Simulation summary

Boltzmann equation in r2SCAN, with Mn's mass set to 65.4 run on MnZn2O3 (Cmc2_1), temperature: 300, mass of: Mn, mass: 65.4 finished: mean relative phonon linewidth at room temperature (BTE, r2SCAN, one element's mass changed) = 0.96 %, coherence fraction κC/(κP + κC) at room temperature from r2SCAN BTE calculations with one element's mass modified = 2.24 %, four-phonon contribution to the total scattering rate of heat-carrying phonons at room temperature with one element's mass modified (BTE, r2SCAN) = 16.9 %, phonon mean free path at 50% cumulative lattice thermal conductivity at room temperature (BTE, r2SCAN, one element's mass changed) = 49.6 nm
Boltzmann equation in r2SCAN, with Cd's mass set to 24.3 run on CdTeO3 (Pbca), temperature: 300, mass of: Cd, mass: 24.3 finished: mean relative phonon linewidth at room temperature (BTE, r2SCAN, one element's mass changed) = 3.70 %, coherence fraction κC/(κP + κC) at room temperature from r2SCAN BTE calculations with one element's mass modified = 33.67 %, four-phonon contribution to the total scattering rate of heat-carrying phonons at room temperature with one element's mass modified (BTE, r2SCAN) = 11.0 %, phonon mean free path at 50% cumulative lattice thermal conductivity at room temperature (BTE, r2SCAN, one element's mass changed) = 32.1 nm